Simulation summary

[optB88-vdW] VMnGa (I4mm): density of states within about 0.2 eV of the Fermi level = 1.058 states/eV per atom, mean Fermi velocity = 2.087 10⁵ m/s
[r²SCAN+rVV10] Ge3S4Te2 (P3m1), on the lattice of Sn3S4Te2: density of states within about 0.2 eV of the Fermi level = 0.356 states/eV per atom
[LDA] YRuIr (Imma), +1.5% biaxial strain in the (001) plane: density of states within about 0.2 eV of the Fermi level = 1.001 states/eV per atom
[r²SCAN+SOC] Cd2InN (R-3m): density of states within about 0.2 eV of the Fermi level = 0.351 states/eV per atom, mean Fermi velocity = 5.332 10⁵ m/s
[r²SCAN+SOC] RbNaZnF6 (P312) (remark: doubtful: a missing or small moment may come from starting with too little spin, or none): density of states within about 0.2 eV of the Fermi level = 1.222 states/eV per atom
[BEEF-vdW] Ca2AuCu3 (Cm), on the lattice of Ca2AuZn3: density of states within about 0.2 eV of the Fermi level = 0.391 states/eV per atom
[optB86b-vdW] WFe2 (Fd-3m): density of states within about 0.2 eV of the Fermi level = 1.350 states/eV per atom, spin polarisation near the Fermi level = 13.17 %, largest spin moment on one atom = 1.027 μB
[HSEsol] IrNi2MgB (P4/mmm): density of states within about 0.2 eV of the Fermi level = 0.107 states/eV per atom
[HSE] LaTiNi2 (Amm2), on the lattice of LaScNi2 (remark: doubtful: the average over energy may be far from the value at the Fermi level itself, and can even change the other way): density of states within about 0.2 eV of the Fermi level = 0.651 states/eV per atom
[LDA] NbNi3 (Pm-3m): density of states within about 0.2 eV of the Fermi level = 1.961 states/eV per atom, mean Fermi velocity = 1.592 10⁵ m/s, largest spin moment on one atom = 0.000 μB
[MN15-L] hcp Rh (P63/mmc), at 8 GPa: density of states within about 0.2 eV of the Fermi level = 1.573 states/eV per atom
[r²SCAN+rVV10] hexagonal WN (P-6m2), +5.4% shear strain between [1-100] and [11-20]: density of states within about 0.2 eV of the Fermi level = 0.509 states/eV per atom, mean Fermi velocity = 7.130 10⁵ m/s, energy relative to the unstrained cell = 23.31 meV/atom, shear stress = 13.05 GPa